Task: estimate the HSE12s+SOC result for Mo2RuAl3 (P63/mmc) (constrained to the Nb2RuAl3 lattice).
Answer: density of states within about 0.4 eV of the Fermi level 0.466 states/eV per atom

Q: What does DFT (LDA) give for IrSnTe4 (P-1)?
A: The density of states within about 0.4 eV of the Fermi level is 0.417 states/eV per atom.

Task: estimate the DFT-r2SCAN result for AgAl (Pmma).
Answer: density of states within about 0.4 eV of the Fermi level 0.195 states/eV per atom, shear modulus (Hill average) 41.56 GPa, Young's modulus (Hill average) 109.9 GPa, Poisson's ratio (Hill average) 0.322, longitudinal speed of sound in a polycrystal 4.805 km/s and transverse speed of sound in a polycrystal 2.462 km/s

Q: What does DFT-PBEsol give for Ca3CdRu2Zn6 (R3m)?
A: The density of states within about 0.4 eV of the Fermi level is 0.434 states/eV per atom, the shear modulus (Hill average) is 37.47 GPa, the Young's modulus (Hill average) is 98.09 GPa, the highest zone-centre vibration of the computed cell is 241.0 cm⁻¹, the energy of mixing from Ca2RuZn3 and Cd2RuZn3 in the R-3m structure is -31.77 meV/atom and the Poisson's ratio (Hill average) is 0.309.

Q: What does TM give for Zr4Ti4SiGe3 (I4mm)?
A: The density of states within about 0.4 eV of the Fermi level is 0.821 states/eV per atom.

Q: What does DFT-PBEsol give for In2Ga5N6Sb (R3m)?
A: The density of states within about 0.4 eV of the Fermi level is 0.095 states/eV per atom.

Task: estimate the DFT-r2SCAN result for CoRh2Ni3Zn6 (Immm).
Answer: density of states within about 0.4 eV of the Fermi level 0.488 states/eV per atom, highest zone-centre vibration of the computed cell 269.1 cm⁻¹ and energy of mixing from RhNiZn2 and CoNiZn2 in the Fm-3m structure 4.577 meV/atom

Q: What does DFT-PBEsol give for Mg2Rh (C2/m)?
A: The density of states within about 0.4 eV of the Fermi level is 0.338 states/eV per atom.

Task: estimate the DFT-r2SCAN result for Ta6Cr2MoCo3 (Immm).
Answer: density of states within about 0.4 eV of the Fermi level 0.553 states/eV per atom, spin polarisation near the Fermi level 43.50 % and largest spin moment on one atom 1.415 μB

Q: What does SG4 give for CuTi2Sb3 (P-4m2)?
A: The density of states within about 0.4 eV of the Fermi level is 0.731 states/eV per atom.

Task: estimate the BEEF-vdW result for TiTe (titanium monotelluride) (Pnma).
Answer: density of states within about 0.4 eV of the Fermi level 0.802 states/eV per atom

Q: What does DFT (LDA) give for MgGe2 (R-3m)?
A: The density of states within about 0.4 eV of the Fermi level is 0.267 states/eV per atom.

Q: What does rVV10 give for ZnWSe4 (C2/c)?
A: The density of states within about 0.4 eV of the Fermi level is 0.291 states/eV per atom.

Task: estimate the DFT-PBEsol result for YCuAg3Zn2 (Fmm2).
Answer: density of states within about 0.4 eV of the Fermi level 0.423 states/eV per atom, shear modulus (Hill average) 28.42 GPa, Young's modulus (Hill average) 78.22 GPa, highest zone-centre vibration of the computed cell 227.0 cm⁻¹, energy of mixing from YCu4Zn2 and YAg4Zn2 in the I4/mmm structure 14.61 meV/atom and Poisson's ratio (Hill average) 0.376

Q: What does MS-B86bl give for ZrSi2Ge3 (P3m1) (remark: doubtful: the cell isn't fully relaxed)?
A: The density of states within about 0.4 eV of the Fermi level is 0.342 states/eV per atom.

Q: What does optB88-vdW give for NbAu4 (C2/m)?
A: The density of states within about 0.4 eV of the Fermi level is 0.770 states/eV per atom.

Q: What does optB88-vdW give for V2S (P4/nmm)?
A: The density of states within about 0.4 eV of the Fermi level is 0.729 states/eV per atom.

Task: estimate the optB88-vdW result for TaNbCo4Al6 (I4/mmm) (-1% biaxial strain in the (100) plane).
Answer: density of states within about 0.4 eV of the Fermi level 0.513 states/eV per atom

Q: What does vdW-DF3-opt1 give for HfZr2Se3Te3 (P31m)?
A: The density of states within about 0.4 eV of the Fermi level is 0.280 states/eV per atom and the energy of mixing from ZrSeTe and HfSeTe in the P3m1 structure is -0.085 meV/atom.

Q: What does DFT-HSE06 give for Ca3Hf2ZrBi6 (C2/m)?
A: The density of states within about 0.4 eV of the Fermi level is 0.191 states/eV per atom and the energy of mixing from CaZrBi2 and CaHfBi2 in the R-3m structure is 0.128 meV/atom.

Task: estimate the r2SCAN+rVV10 result for Pd2AlGa (P4/mmm).
Answer: density of states within about 0.4 eV of the Fermi level 0.296 states/eV per atom

Task: estimate the DFT (LDA) result for HgSbP (P3m1).
Answer: density of states within about 0.4 eV of the Fermi level 0.182 states/eV per atom

Task: estimate the DFT-HSE06 result for ZrPd4Pt4 (Cm).
Answer: density of states within about 0.4 eV of the Fermi level 0.652 states/eV per atom and energy of mixing from ZrPt8 and ZrPd8 in the I4/mmm structure -10.83 meV/atom

Task: estimate the TPSS result for SnCSi6 (Cm).
Answer: density of states within about 0.4 eV of the Fermi level 0.153 states/eV per atom